First-principles data

According to HSE06, CdInGaGeN4 (space group I-4) (-1% uniaxial strain along [100]) has a volume of 13 Å³ per atom. According to r2SCAN, monoclinic MgBi$_2$O$_4$ (space group C2/m) (at 4.5 gigapascals) has an effective mass of electrons of 0.72 mₑ. At the AM05 level, orthorhombic Ru$_3$Pd$_3$Al$_5$In (space group Cmm2) (remark: doubtful: it includes the strain energy of another functional's geometry) shows an E$_{form}$ of -0.7 eV/atom. At the rev-vdW-DF2 level, tetragonal BiFeO$_3$ shows an E$_{form}$ of -1.4 eV/atom. At the TASK level, monoclinic Mg$_4$CdSnS$_6$ (space group P2/m) (in the Mg$_4$CdZnS$_6$ lattice) shows a calculated lowest direct band-gap energy E$_{dir}$ of 2.734 eV. According to r2SCAN-L, tetragonal SrMgAuSi$_2$ (space group I$\bar{4}$m2) has a calculated energy gap of 0.0 eV. According to HSE06, trigonal BaSrZn$_2$Sn$_2$ (space group P$\bar{3}$m1) (-2.4% equibiaxial strain in (0001)) has an average DOS within approximately ±0.2 eV of the Fermi level of 0.183 states/eV per atom. At the PBEsol level, tetragonal CaGeTe$_2$ (space group P4/mmm) shows an effective mass of electrons of 0.09 mₑ.